Simulation summary

Sc2InN3 [No. 164], uniaxial ε_[0001] = +2%, ε⊥ = 0; HSE; theoretical band gap: 2.05 eV
Mg2AsH [No. 123]; PET-OMAD-S (machine-learned potential); polycrystalline shear modulus in the Voigt-Reuss-Hill approximation: 34.86 GPa; isotropic Young's modulus in the Voigt–Reuss–Hill (VRH) scheme: 86.93 GPa; elastic constant C11: 107.5 GPa; elastic constant C12: 43.08 GPa; elastic constant C13: 16.83 GPa; elastic constant C33: 146.9 GPa
Cs4CrPtF12 [No. 166]; GGA-PBEsol; net spin moment: 0.11 μB/atom
Sr2TiMnO6 [No. 123], [110] axis strained uniaxially by +2.4%; GGA-PBEsol (remark: not the ground state); strain averaged over the two transverse directions: -0.540 %
PbBi2Se4, sheet, +3% uniaxial strain in its plane, at right angles to a shortest lattice vector; HSE06@PBE; theoretical band gap: 1.20 eV
HfGeO4 [No. 12]; SevenNet-0 (machine-learned potential) (remark: without LO-TO splitting); maximum zone-center phonon frequency (no LO-TO splitting): 894 cm⁻¹
ordered Si0.5Ge0.5 [No. 51], +2.4% (100) biaxial strain, out-of-plane dimension fixed; GFN1-xTB (tight binding); elastic strain energy: 13.98 meV per atom; mean in-plane stress σ∥ (positive = tensile): 3.753 GPa
MoV3O8 [C2/m], +1.5% biaxial strain in the (001) plane; r²SCAN; volume per atom: 10.3 A^3/atom